gaseous SiPhCl2, name: dichloro(phenyl)silicon by binary-encounter-Bethe (BEB) theory on G0W0 levels//ωB97X-D3(BJ) (remark: not checked against measurements) -> total electron-impact ionization cross section at 10 eV 0.308 Å², total electron-impact ionization cross section at 12 eV 1.22 Å², total electron-impact ionization cross section at 15 eV 4.03 Å², total electron-impact ionization cross section at 20 eV 9.45 Å², total electron-impact ionization cross section at 30 eV 17.0 Å², total electron-impact ionization cross section at 50 eV 22.8 Å²